{"formula": "tetragonal SrB2C2", "sg": "P4/mbm", "xc": "PET-OMat-S (machine-learned potential)", "Hill-averaged shear modulus GH [GPa]": 87.23, "polycrystalline Young's modulus (Hill) [GPa]": 211.8, "elastic tensor component C11 [GPa]": 351.4, "elastic tensor component C12 [GPa]": 169.6, "elastic tensor component C13 [GPa]": 18.15, "elastic tensor component C33 [GPa]": 155.1}
{"formula": "trigonal Bi2AcLi3(11-20) slab", "sg": "P-3m1", "case": "7.1 Å film", "xc": "r2SCAN", "surface formation energy [J/m²]": 0.71}
{"formula": "In4P3Sb", "sg": "R3m", "case": "(11-20) surface, 10.7 Å film", "xc": "PBEsol", "E_vac − E_VBM [eV]": 4.87}
{"formula": "ZnSrAsF", "case": "(100) slab, about 8 Å thick", "xc": "HSE06", "calculated band-gap energy [eV]": 1.76}
{"formula": "monoclinic ordered Mg0.75Cd0.125Zn0.125O", "sg": "C2/m", "case": "neutral O-site vacancy (V_{O}) (site 3 of 4), 32-atom cell", "xc": "BEEF-vdW", "calculated maximum bandgap in the neighbourhood of the Fermi energy [eV]": 1.991, "calculated energy separation between the highest filled and lowest empty states [eV]": 1.991}
{"formula": "HfZrS3Te", "sg": "P2/m", "case": "neutral Hf vacancy (12-fold site), 24-atom cell, from the pure elements", "xc": "rVV10", "E_f [eV]": 4.79}
{"formula": "tetragonal Au3Zr2Mg(1 0 1) slab", "sg": "P4/mmm", "case": "11.9 Å film", "xc": "r²SCAN+D3(BJ)", "E_vac − EF [eV]": 3.93}
{"formula": "orthorhombic ordered ZrIn0.5Al0.5", "sg": "Pmmm", "xc": "PBEsol", "E_form [eV/atom]": -0.41}
{"formula": "tetragonal ordered Zr2Ga0.5Al0.5", "sg": "P4/mcc", "case": "neutral Zr-on-Al antisite defect (Zr_{Al}), 24-atom cell, from the pure elements", "xc": "r²SCAN+SOC", "E_f [eV]": 1.75}
{"formula": "Nb5B2As", "sg": "Fmmm", "case": "neutral H interstitial, 32-atom cell, from the pure elements", "xc": "r²SCAN+rVV10", "E_f [eV]": -0.60}
{"formula": "tetragonal BiTi", "sg": "P4/nmm", "xc": "SCAN+rVV10", "E_form [eV/atom]": -0.24}
{"formula": "orthorhombic ordered Ga0.2Al0.8P0.2As0.8(1 0 0) slab", "sg": "Imm2", "case": "6.0 Å film", "xc": "r2SCAN", "E_vac − E_VBM [eV]": 5.63}
{"formula": "tetragonal PtIr8", "sg": "I4/mmm", "xc": "r2SCAN", "lattice parameter a [angstrom]": 8.182, "cell parameter along the c axis [angstrom]": 3.851, "ρ_calc [g/cm3]": 22.32, "average nearest-neighbour interatomic distance [angstrom]": 2.688, "minimum interatomic distance [angstrom]": 2.675}
{"formula": "Sr3Al2Ge2", "sg": "Immm", "case": "(010) surface, 12.0 Å film", "xc": "r²SCAN+rVV10", "remark": "doubtful: it includes the strain energy of another functional's geometry", "surface formation energy [J/m²]": 1.01}
{"formula": "monoclinic BaSiSe3", "sg": "C2/m", "xc": "rev-vdW-DF2", "CBM effective mass [m0]": 0.74}
{"formula": "orthorhombic Al4GaSe7", "sg": "Pmn2_1", "case": "neutral Al-on-Se antisite defect (Al_{Se}) (site 1 of 4), 24-atom cell, from the pure elements", "xc": "MACE-MPA-0 (machine-learned potential)", "E_f [eV]": 2.00}
{"formula": "TaRuB", "sg": "Pmma", "case": "neutral Ru vacancy (3-fold site), 36-atom cell, from the pure elements", "xc": "HSE06", "remark": "doubtful: it includes the strain energy of another functional's geometry", "E_f [eV]": 2.79}
{"formula": "tetragonal Ga3Co4Ru", "sg": "P4/mmm", "xc": "PBEsol", "calculated band-gap energy [eV]": 0.00}
{"formula": "orthorhombic La3B4(1 0 0) slab", "sg": "Immm", "case": "7.9 Å film", "xc": "PBEsol", "density of electronic states g(E) within roughly 0.2 eV on either side of the Fermi level [states/eV per atom]": 0.661}
{"formula": "Mg5Pt6Al", "sg": "Immm", "case": "Ni substituting for Pt (13-fold site), 1 in 12", "xc": "r2SCAN", "density of electronic states g(E) within roughly 0.4 eV on either side of the Fermi level [states/eV per atom]": 0.231}
{"formula": "α-V2O5(1 0 0) slab", "sg": "Pmmn", "case": "8.8 Å film", "xc": "PBEsol", "surface formation energy [J/m²]": 0.69}
{"formula": "monoclinic Cu3NiLa3(1 0 0) slab", "sg": "C2/m", "case": "10.0 Å film", "xc": "r2SCAN", "density of electronic states g(E) within roughly 0.2 eV on either side of the Fermi level [states/eV per atom]": 0.906}
{"formula": "hexagonal Cu3Ni(11-20) slab", "sg": "P-6m2", "case": "6.2 Å film", "xc": "HSE06", "remark": "doubtful", "E_vac − EF [eV]": 4.21}
{"formula": "cubic Tl3Ho", "sg": "Pm-3m", "xc": "HSE06", "calculated band-gap energy [eV]": 0.00}
{"formula": "rhombohedral Ga7Te10", "sg": "R32", "case": "Te-site Ge (Ge_{Te}) (site 1 of 5), 1 in 20", "xc": "HSE06", "remark": "doubtful: it includes the strain energy of another functional's geometry", "substitutional energy [eV]": 2.24}
{"formula": "monoclinic CuSr2P2O8(0 0 1) slab", "sg": "C2/m", "case": "18.8 Å film", "xc": "optB88-vdW", "remark": "not the ground state", "highest spin moment of any atom [μ_B]": 0.572}
{"formula": "monoclinic ZnCu2Sr2", "sg": "C2/m", "xc": "BEEF-vdW", "V/N [A^3/atom]": 25.7}
{"formula": "ilmenite-type ZnGeO3", "case": "Ge-site Mn (Mn_{Ge}), 1 in 8", "xc": "SOGGA", "calculated maximum bandgap in the neighbourhood of the Fermi energy [eV]": 2.031, "calculated energy separation between the highest filled and lowest empty states [eV]": 2.031}
{"formula": "fluorite-type RaF2(1 1 0) slab", "case": "6.7 Å film", "xc": "TASK", "E_vac − E_VBM [eV]": 6.21}
{"formula": "tetragonal Ti5Se4(0 0 1) slab", "sg": "I4/m", "case": "6.9 Å film", "xc": "r2SCAN", "surface formation energy [J/m²]": 1.35}
{"formula": "orthorhombic ZnBa2Si3", "sg": "Fmmm", "case": "neutral Si-site vacancy (V_{Si}) (site 2 of 2), 24-atom cell", "xc": "r2SCAN", "mean radial shift ⟨Δr⟩ of the defect's first neighbours (negative if inward) [angstrom]": 0.091, "largest displacement of a host atom [angstrom]": 0.157}
{"formula": "trigonal NbZrCAs", "sg": "P-3m1", "case": "neutral As-on-C antisite defect (As_{C}) (next to 6 Zr), 32-atom cell, from the pure elements", "xc": "r2SCAN", "E_f [eV]": 1.68}